Simulation summary

r²SCAN predicts that a layered perovskite distrontium ruthenate(001) slab has a surface energy of 0.78 J/m2.
r²SCAN predicts that Sc2IrAl in F-43m has a volume of 16.9 Å³/atom.
r²SCAN gives SiBCP in P3m1 a volume of 11.2 Å³/atom.
r²SCAN+U gives NiMgP<sub>2</sub>O<sub>7</sub> in Cc a shear modulus of 54 GPa and a Young's modulus of 140 GPa.
r²SCAN+rVV10 predicts that Sb2O3F3 in R32 has a spin polarisation of the current, negative for the minority spin of 0.00 %, a root-mean-square Fermi velocity of 3.60 10⁵ m/s, a lowest plasma frequency of any direction of 2.24 eV, a resistivity times mean free path of 33.7 10⁻¹⁶ Ω m², a resistivity times mean free path, along the best axis of 29.5 10⁻¹⁶ Ω m² and a resistivity times mean free path, along the worst axis of 36.2 10⁻¹⁶ Ω m².
r²SCAN+U gives FeIrO2 in R-3m a formation energy of -1.00 eV/atom.
r²SCAN gives copper gallium sulfide (Cu<sub>3</sub>GaS<sub>4</sub>) in P3m1 a calculated band gap of 0.00 eV.
derived from AMSET without the carriers' screening of phonons (r²SCAN's bands fitted to HSE06's, with spin-orbit coupling), and from the phonons' Boltzmann equation (r²SCAN) predicts that Au3InO6 in C2/m (temperature: 900, bands: hse06, carriers: electrons, doping: 19) has a peak figure of merit with electrons at 900 K for the lattice scaled from 300 K of 0.39.
r²SCAN gives BaSbTe<sub>3</sub> in P2<sub>1</sub>/c a formation energy of -0.89 eV/atom.
HSE predicts that Cs3Y2ScSe3S3 in Cm has a calculated least direct gap of 3.11 eV.
r²SCAN predicts that zinc beryllium telluride (ZnBe<sub>4</sub>Te<sub>5</sub>) in I-4 has a density of 5.18 g/cm³, an energy above competing phases of 7 meV/atom and a cohesive energy of 3.28 eV/atom.
HSE predicts that cesium magnesium cadmium bromide (Cs<sub>2</sub>MgCdBr<sub>6</sub>) in Fm-3m has a calculated band gap of 2.86 eV.
HSE gives yttrium scandium oxide (Y<sub>7</sub>ScO<sub>12</sub>) in R-3 a calculated least direct gap of 5.93 eV, a calculated band gap with spin-orbit coupling of 5.91 eV, a density of 4.95 g/cm³ and an energy above competing phases of 3 meV/atom.
r²SCAN gives Sc<sub>5</sub>Si<sub>3</sub>N in P6<sub>3</sub>/mcm a density of 3.46 g/cm³, an energy above competing phases of 36 meV/atom, a cohesive energy of 5.42 eV/atom and a states at Fermi level of 0.26 per eV per atom.
r²SCAN predicts that O3-NaTiO2 in R-3m (remark: the magnetic order is undecided) has a largest atomic moment of 0.67 μB, a magnetisation of 0.00 T, a size of the spin polarisation at Fermi level of 0.00 % and a lead of parallel spins over the best other order of -2 meV per magnetic atom.
r²SCAN gives MgGaAlO4 in P4122 a lattice thermal conductivity along a at 300 K by the Boltzmann equation in r2SCAN of 19.61 W/(m K), a lattice thermal conductivity along b at 300 K by the Boltzmann equation in r2SCAN of 19.61 W/(m K), a lattice thermal conductivity along c at 300 K by the Boltzmann equation in r2SCAN of 22.18 W/(m K), a free path beyond which half of the heat is carried at 300 K by the Boltzmann equation in r2SCAN of 169.9 nm, a mean lattice thermal conductivity with one isotope of each element at 300 K by the Boltzmann equation in r2SCAN of 20.68 W/(m K) and a share of the heat-carrying phonons' scattering that is by four-phonon collisions at 300 K by the Boltzmann equation in r2SCAN of 2.0 %.